Computed values

Crystal, System, Method, Result
otherwise Cl-terminated Si(001)-(2×1), "reaction SiHCl(g) → SiHCl* (addition to dangling bonds; the Si atom bridges the two sites) at the two atoms of one dimer (bare Si and bare Si), 2.36 nm² cell", r²SCAN+rVV10, length of the new Si-Si bond in the product (shorter of two) 2.32 Å; length of the new Si-Si bond in the product (longer of two) 2.32 Å
H-terminated 4H-SiC(000-1) with bilayer steps, "reaction SiH2(g) + H* → SiH3* (insertion in a surface bond) at a surface Si atom at a step's edge, 2.62 nm² cell", r²SCAN+rVV10, product-state bond length of the newly formed Si–Si bond 2.39 Å; interatomic distance of the newly created Si-H bond in the reaction product 1.49 Å